DFT results

1. 6H-barium ruthenate: r2SCAN+DMFT at 600 K, paramagnetic, with an assumed rate for phonons DMFT resistivity at 600 K 281 μΩ·cm, thermoelectric power calculated within DMFT at 600 K 22 μV K⁻¹
2. BaRu2Sb2 (I4/mmm), double counting: fixed, bands: r2scan, kelvin: 600: r2SCAN+DMFT at 600 K with a fixed double counting, paramagnetic, with an assumed rate for phonons (remark: with mostly assumed scattering) DMFT resistivity at 600 K 77 μΩ·cm, thermoelectric power calculated within DMFT at 600 K -6 μV K⁻¹
3. tetragonal Fe1 Zr2 (I4/mcm), double counting: fixed, bands: r2scan, kelvin: 600: r2SCAN+DMFT at 600 K with a fixed double counting, paramagnetic, with an assumed rate for phonons (remark: with mostly assumed scattering) DMFT resistivity at 600 K 52 μΩ·cm, thermoelectric power calculated within DMFT at 600 K 6 μV K⁻¹
4. LiNi4O5 (I4/m), double counting: following, bands: r2scan, kelvin: 600: r2SCAN+DMFT at 600 K, paramagnetic, with an assumed rate for phonons DMFT resistivity at 600 K 311 μΩ·cm